Within r2SCAN+rVV10, the reaction O-H* + O-Sn(iPr)(NMe2)2* → (O)2Sn(iPr)(NMe2)* + HNMe2 (later ligand exchange; following O-H* + Sn(iPr)(NMe2)3 → O-Sn(iPr)(NMe2)2* + HNMe2; the grafted Sn is bonded to one O of the surface) on OH-terminated amorphous SiO$_{2}$ (4.1 OH nm⁻²) (cell area 1.45 nm²) (remark: may be largely strain; one patch of a glass that a learned potential made) is found to have an equilibrium length of the product's newly created Sn-O bond of 2.03 Å.